DFT results

Compound, Symmetry, System, Method, Remark, Result
tetragonal Sr3Cu2O4I2, I4/mmm, -, r2SCAN+rVV10, -, nearest-neighbour bond length d(Cu–O) 1.98 Å; nearest-neighbour bond length d(Sr–O) 2.57 Å; nearest-neighbour bond length d(Sr–I) 3.31 Å
monoclinic Cs3NpO4(OH)2·3H2O (11-1) surface, C2/c, "2 H termination above O (out of CsO2), H, 2 Cs, CsO (out of CsO2), O, OH, O3H, H, H and H, from the bulk band edges", DFT-r2SCAN, -, EA 2.7 eV
Rb2ThF6, P-62m, "F vacancy, site 3g at 0.67 0 0.5", r2SCAN with HSE06 band edges, further charges may be stable, number of unpaired electrons (q = +1) 0.00; number of unpaired electrons (q = 0) 1; number of unpaired electrons (q = -1) 0.00
tetragonal Ca5InAl2 (101) surface, I4/mcm, a half-occupied layer of Ca termination above Ca and Al, DFT-r2SCAN, -, outward relaxation of surface Ca atoms relative to the slab center -0.21 Å
monoclinic HfSe3 (hafnium triselenide), P2_1/m, "As_{Se}, 2e site (0.61, 0.25, 0.83)", r2SCAN+rVV10 with HSE06 band edges, -, "no-phonon line energy for hole trapping by the defect in charge state -1 0.52 eV; lattice relaxation energy for hole capture by the -1 charge state 0.16 eV; average phonon energy ⟨ħω⟩ for hole trapping at a defect of charge -1 16 meV; Huang–Rhys factor S (lower bound, hole capture, q = -1) 9.5; classical hole capture barrier from the configuration coordinate diagram (initial charge -1) 0.21 eV; free-to-bound emission peak (radiative hole capture, initial q = -1) 0.36 eV"
3C-silicon carbide, F-43m, Co_{C}, r2SCAN with HSE06 band edges, further charges may be stable, charge-state transition level (2+/+) referenced to the VBM 0.57 eV; charge-state transition level (2+/+) under the CBM 1.66 eV
tetragonal Sr2Pd4CuSb3, P-4m2, "v_{Cu}⁰, Cu-rich regime", DFT-r2SCAN, -, formation energy 0.1 eV
monoclinic hafnium oxide, -, (Ba_{Hf}–Mg_{Hf}) defect complex, DFT-HSE06, -, metastable charge-state transition level (3−/4−) referenced to the VBM 2.64 eV; metastable charge-state transition level (3−/4−) under the CBM 3.05 eV
Mg2C3, C2/m, "(20-1) surface, ending in C over Mg, C and Mg, from the bulk band edges", DFT-r2SCAN, -, valence band maximum below the vacuum level 4.1 eV
Ge0.625Zn0.375Se, Pnma, substitutionally disordered alloy, r2SCAN+rVV10, "The cell didn't keep the structure that is given, since its atoms moved up to 1.7 Å from their sites and it was strained by 10%, so its values are those of a distorted form; The semilocal gap was 0.05 eV narrower at other k-points than at the end members' valleys, so the gap is too wide by about that", average volume per atom 24 Å³/atom
9R perovskite barium metasilicate, -, "v_{Si}, 6c site (0, 0, 0.38), most favorable growth conditions for this defect", r2SCAN with HSE06 band edges, -, "formation energy (charge +2, Fermi level at VBM) 3.28 eV; formation energy (charge +1, Fermi level at VBM) 3.71 eV; formation energy (charge 0, Fermi level at VBM) 3.72 eV; formation energy (charge -1, Fermi level at VBM) 4.91 eV; formation energy (charge -2, Fermi level at VBM) 4.95 eV; formation energy (charge -3, Fermi level at VBM) 6.35 eV"
tetragonal NiCu2Zn (001) surface, P4/mmm, NiZn termination above 2 Cu, DFT-r2SCAN, -, work function 4.5 eV
monoclinic HfSnS4, C2/m, -, DFT-HSE06, -, theoretical monolayer energy gap 1.20 eV
monoclinic ordered SnTe0.5Se1.5 (20-1) surface, Pm, "Se termination above Sn and Se, from the bulk band edges", DFT-HSE06, -, valence band maximum below the vacuum level 5.9 eV
monoclinic Mg3Se2S, Cc, "v_{Se}, site 4a: 0.38 0.08 0.13", r2SCAN+rVV10 with HSE06 band edges, -, charge-state transition level (2+/+) referenced to the VBM 1.98 eV; charge-state transition level (2+/+) under the CBM 1.87 eV; charge-state transition level (+/0) referenced to the VBM 2.04 eV; charge-state transition level (+/0) under the CBM 1.81 eV; charge-state transition level (0/−) referenced to the VBM 3.82 eV; charge-state transition level (0/−) under the CBM 0.03 eV
trigonal SrMg2N2, P-3m1, N_{i}, r2SCAN with HSE06 band edges, -, full width at half maximum of the emission band at 300 K for hole capture at charge -1 0.60 eV